First-principles data

When an In atom (bonded to 5 O at 2.01 to 2.45 Å) in amorphous In-Ga-Zn oxide (In:Ga:Zn = 2:1:1) (defect-free, quenched sample 3) is calculated with HSE06 on r²SCAN geometries (remark: such values missed their lab check, which had only other elements; a learned potential made the glass), the QCC C_Q for In-115 is -430 MHz. We ran scalar-relativistic Hartree-Fock on a pair of neutral Cd and Hg atoms in vacuum (classical trajectories on the repulsive branch of the lowest potential curve found, at the stated c.m. energy) (remark: not checked against measurements) and found that its transport cross-section σtr at E = 100 eV is 5.92 Å², its transport cross-section σtr at E = 300 eV is 3.83 Å², its transport cross-section σtr at E = 1000 eV is 2.19 Å² and its transport cross-section σtr at E = 3000 eV is 1.23 Å². When Be-substituted m-phase Hf0.5Zr0.5O2 (P21/c) with a Be cation fraction of 3.12% and a compensating O-vacancy fraction of 1.56% (epitaxially strained to the (111) plane of the polar phase at 0% biaxial strain, in its own lowest-energy orientation, single Zr16Hf15BeO63 SQS) is calculated with GGA-PBEsol (remark: not checked against measurements; the monoclinic phase is strongly distorted), the εr^S (static, mean) is 26.1, the static permittivity normal to the film at fixed strain, with its long axis at about 55° to the film's normal, its twofold axis at about 55° to the film's normal and the normal within its acute angle is 23.3, the average high-frequency dielectric constant ε∞ is 5.05, the lowest principal clamped static permittivity ε^S is 17.6, the intermediate principal value of the clamped static dielectric tensor is 24.2 and the maximum principal value of the clamped static dielectric tensor (constant strain) is 36.5. We ran transition-state theory on r²SCAN+rVV10 on the reaction [C8H20NSi]* + Hf(NMe2)4 → NMe2* + [C8H20NSi]Hf(NMe2)3* (Hf(NMe2)4 = tetrakis(dimethylamido)hafnium) at a full inhibitor layer of butyl(dimethylamino)dimethylsilane (bound by SiMe2(nBu)(NMe2) → SiC8H20N* + ½ H2; 2.0 per nm²) on clean W(110) (surface cell area 1.48 nm², p = 10 Pa) (remark: not checked against measurements; from a constrained structure, not a true saddle; with estimated vibrations) and found that its log10 of the prefactor of the reaction from the adsorbed state in s⁻¹ at 250 °C is 8.5 and its decadic logarithm of the rate coefficient in s⁻¹ for reaction out of the adsorbed state at 250 °C is -17.9. When the reaction Ru(acac)(CO)* → Ru(acac)* + CO* on Ru(0001) (acac: acetylacetonate) is calculated with optB88-vdW//rev-vdW-DF2 (remark: this method puts whole depositions too far uphill), the energy of reaction with all species adsorbed separately is 0.14 eV. When Tl on Ga's site at the antiphase boundary on (110) in GaP in F-43m (after sliding sideways from the ideal structure, charge 0) is calculated with PBEsol on rescaled r²SCAN geometries (VASP) (remark: not checked against measurements; the reference site may not be converged), the E_seg at the site nearest the fault plane, negative for binding is -0.238 eV. We ran rev-vdW-DF2 on one V atom on a free-standing pristine TaS2 monolayer with the trigonal prismatic 1H structure (at the first-order saddle point of the penetration path) and found that its energy cost of deforming the sheet is 4.89 eV. When La2IrIn8 in P4/mmm, #123 (DFT-r2SCAN optimised crystal structure) is calculated with LAK + Boltzmann transport with a constant mean free path (remark: not checked against measurements), the orbital MR (B ⊥ I, Bλ = 100 T nm, three-axis average) is 3.2 %, the orbital MR (B ⊥ I, Bλ = 1000 T nm, three-axis average) is 66 %, the longitudinal orbital MR (three-axis average, field × mean free path = 100 T nm) is 1.8 % and the longitudinal orbital MR (three-axis average, field × mean free path = 1000 T nm) is 23 %.